Computed values

| Formula | Symmetry | Theory | Remark | Result | experiment |
|---|---|---|---|---|---|
| pyrochlore lanthanum hafnium oxide | #227 | revPBE+D3 | the highest polar mode's | TO phonon frequency at Γ 488 cm-1 | - |
| α-chromium(III) oxide | - | PBE0 | the highest polar mode's | TO phonon frequency at Γ 617 cm-1 | - |
| wolframite nickel(II) tungstate | - | r2SCAN+U | the highest polar mode's | TO phonon frequency at Γ 860 cm-1 | - |
| cubic aluminum arsenide | - | DFT-LDA | - | TO phonon frequency at Γ 358 cm-1 | zone-centre TO phonon 364 cm⁻¹ (zincblende) |
| cubic silicon pyrophosphate | #205 | PBE+D3 | the highest polar mode's | TO phonon frequency at Γ 1181 cm-1 | - |
| CsCl-type thallium(I) iodide | - | RPBE | negative for an imaginary frequency, so the structure is unstable in this method | TO phonon frequency at Γ -25.4 cm-1 | zone-centre TO phonon 53 cm⁻¹ (CsCl type, infrared absorption) |
| wulfenite (lead(II) molybdate) | - | r2SCAN0 | the highest polar mode's | TO phonon frequency at Γ 794 cm-1 | - |
| diamond cubic Si | Fd-3m | HSE06+D3 | - | TO phonon frequency at Γ 543 cm-1; Γ-point LO phonon wavenumber 543 cm-1 | zone-centre TO phonon 521 cm⁻¹ (diamond, 298 K, degenerate with LO), zone-centre LO phonon 520.2 cm⁻¹ (diamond, Raman) |
| ceria (cerium dioxide) | - | rVV10 | - | TO phonon frequency at Γ 265 cm-1 | zone-centre TO phonon 283 cm⁻¹ (fluorite, ceramic, F1u mode, IR reflectivity fit) |
| HoPO4 | I41/amd | HSE06+D3 | the highest polar mode's | TO phonon frequency at Γ 1094 cm-1 | - |
| rock-salt barium selenide | #225 | HSE06+D3 | - | TO phonon frequency at Γ 117 cm-1 | zone-centre TO phonon 100 cm⁻¹ |
| Cs2HfF6 | P-3m1 | PBE0 | the highest polar mode's | TO phonon frequency at Γ 465 cm-1 | - |
| zinc-blende InSb | F-43m | PBE0 | - | TO phonon frequency at Γ 179 cm-1 | zone-centre TO phonon 22.9 meV, or 185 cm⁻¹ (zinc blende, single crystal, 300 K) |
| CABB double perovskite | - | DFT (PBE) | the highest polar mode's | TO phonon frequency at Γ 126 cm-1 | - |
| scheelite-type CaMoO4 | I41/a | r2SCAN meta-GGA | the highest polar mode's | TO phonon frequency at Γ 800 cm-1 | - |
| HgCl | I4/mmm | r2SCAN meta-GGA | the highest polar mode's | TO phonon frequency at Γ 231 cm-1 | - |